Simulation summary

Within DFT (r2SCAN), Ca3Al2Si3O12 (Ia-3d) (at 600 K) is found to have a cubic force at classical thermal amplitudes (% of harmonic) of 18, a four-phonon share of heat-carrying phonon scattering in per cent of 5 and a 100 × κ_C/(κ_P + κ_C) of 29.
Within r2SCAN + SOC, CrVWO6 (P-31c) is found to have a W orbital moment for magnetization along [1 −1 0] of -0.018 μ_B.
wurtz-stannite MgCu2SiS4 (using the r²SCAN-relaxed structure) was studied in G0W0 from r2SCAN, where its calculated band gap E_g equals 3.22 eV. Experimentally, it has a band gap of 3.2 eV (orthorhombic).
Electron carriers in SrO2 (I4/mmm) was studied in HSE06 + SOC, where its Seebeck coefficient at 600 K and a carrier concentration of 1e+18 cm⁻³ equals -535 μV K⁻¹, its Seebeck coefficient at 600 K and a carrier concentration of 1e+19 cm⁻³ equals -338 μV K⁻¹, its Seebeck coefficient at 600 K and a carrier concentration of 1e+20 cm⁻³ equals -156 μV K⁻¹ and its Seebeck coefficient at 600 K and a carrier concentration of 1e+21 cm⁻³ equals -52 μV K⁻¹.
AuLaSb (P6_3/mmc) was studied in r2SCAN + SOC (remark: The undoped crystal's own electrons and holes change the coefficient by 10 μV/K or more up to 10²⁰ per cm³ at 300 K, up to 10²⁰ at 600 K and up to 10²⁰ at 900 K, and the second set's often at heavier doping and lower temperature too. Those values, of which some even have their sign reversed, hang on the overlap, and on giving electrons and holes the same relaxation time. r2SCAN can close a real gap), where its undoped a-axis Seebeck coefficient at 300 K equals 37 μV K⁻¹, its undoped a-axis Seebeck coefficient at 600 K equals 17 μV K⁻¹, its undoped a-axis Seebeck coefficient at 900 K equals 1 μV K⁻¹ and its intrinsic Seebeck coefficient along the c axis at 600 K equals -2 μV K⁻¹.
Ru7TiO16 (Immm) was studied in DFT (r2SCAN), where its width of the widest forbidden frequency range between phonon bands equals 16 cm^-1.
ZnPtNiHf (I-4m2) was studied in DFT (r2SCAN), where its V_zz(Pt) equals -13.5 ×10²¹ V/m² and its EFG asymmetry parameter η at the Pt site equals 0.00.
Within DFT (r2SCAN), gold-197 Mössbauer spectra of AuCa3Sr (P2_1/m) is found to have an Au quadrupole splitting of -1.65 mm/s, a V_zz(Au) of -15.5 ×10²¹ V/m² and an EFG asymmetry parameter η at the Au site of 0.12.